Calculated properties

Formula  Space group  Case  Method  Remark  Formation energy [eV]
Cd1 Cu3 S4  P3m1, No. 156  neutral Va_Cu defect (site 2 of 3), 32-atom supercell, elemental reference states  PBE  doubtful: it includes the strain energy of another functional's geometry  1.9
Ba1 Cu1 P1  P6_3/mmc, No. 194  neutral H_i defect, 24-atom supercell, elemental reference states  RPBE  doubtful: it includes the strain energy of another functional's geometry  0.2
Be1 Ta2  I4/mcm, No. 140  neutral Va_Be defect, 24-atom simulation cell, Ta-rich chemical potentials  PBE  doubtful: it includes the strain energy of another functional's geometry  1.8
W3MoSe8  Imm2  neutral Se vacancy (site 4 of 4), 24-atom cell, from the pure elements  LDA  doubtful: it includes the strain energy of another functional's geometry  3.5
Y2GaVO7  Cm  neutral Y vacancy, 33-atom cell, from the pure elements  PBEsol  -  14.3
In2CO  R3m  neutral O interstitial, 28-atom cell, from the pure elements  PBE  -  -1.2
Na6 O1 S5  P31m, No. 157  neutral Va_S defect (site 2 of 3), 36-atom supercell, elemental reference states  PBE  doubtful: it includes the strain energy of another functional's geometry  0.3
Mo1 S8 Ta2 Ti1  Pmm2, No. 25  neutral Va_Ta defect (site 2 of 2), 24-atom supercell, elemental reference states  PET-MAD-S 1.6 (machine-learned potential)  doubtful: it includes the strain energy of another functional's geometry  5.5